First-principles data

formula	symmetry	theory	result
Mg<sub>8</sub>IrGa<sub>2</sub>	C2/m	r2SCAN	average Bader volume of Mg 7.6 Å^3; average Bader volume of Ir 59.1 Å^3; average Bader volume of Ga 46.7 Å^3
C<sub>20</sub>H<sub>12</sub>CuN<sub>2</sub>O<sub>4</sub>	P2<sub>1</sub>/c	r2SCAN+rVV10	average N Bader charge -1.30 e; average H Bader charge 0.10 e; average Cu Bader charge 1.16 e; average C Bader charge 0.26 e; average O Bader charge -1.23 e
BaSrHfNbO<sub>6</sub>	F-43m	r2SCAN	abs(m<sub>spin</sub>) on Nb (SOC) 0.15 μ_B
NASICON-type RbZr<sub>2</sub>(AsO<sub>4</sub>)<sub>3</sub>	-	r2SCAN	n(Rb 4p) per atom summed over filled states 6.0; occupied Rb 4p band centre relative to the VBM -8.17 eV; n(Zr 4d) per atom summed over filled states 1.7; occupied Zr 4d band centre relative to the VBM -3.23 eV; n(As 4s) per atom summed over filled states 0.5; occupied As 4s band centre relative to the VBM -8.19 eV
Na2AcAlH8	P2/m	r2SCAN	E<sub>form</sub> -0.3 eV atom⁻¹
Nb<sub>3</sub>Mn<sub>8</sub>In	Cm	r2SCAN	average Nb Bader charge 0.62 e; average Mn Bader charge -0.22 e; average In Bader charge -0.09 e
CsFeF<sub>4</sub>	Pmma	HSE06	maximum absolute site-projected moment within Fe spheres 4.06 μ_B; maximum absolute site-projected moment within F spheres 0.12 μ_B
rutile-type CuF<sub>2</sub>	P4<sub>2</sub>/mnm	r2SCAN+U	net magnetization 0.0 μ_B/atom
Pd<sub>2</sub>Pt<sub>5</sub>Bi	Pbam	r2SCAN	size of the Bi NMR quadrupolar coupling C<sub>Q</sub> 116 MHz; maximum bismuth nuclear quadrupole resonance (NQR) frequency 18.1 MHz
Ti<sub>5</sub>In<sub>2</sub>Sn	I4/mmm	r2SCAN	net magnetization 0.0 μ_B/atom
GeB<sub>2</sub>S<sub>4</sub>	Cccm	r2SCAN	average Ge Bader charge 0.98 e; average B Bader charge 1.64 e; average S Bader charge -1.07 e
TlGeClF6	P1	r2SCAN	principal component of the electric field gradient at the chlorine site 24.5 ×10²¹ V/m²; chlorine electric field gradient (EFG) asymmetry parameter 0.73; size of the Cl NMR quadrupolar coupling C<sub>Q</sub> 48.4 MHz; maximum chlorine nuclear quadrupole resonance (NQR) frequency 26.3 MHz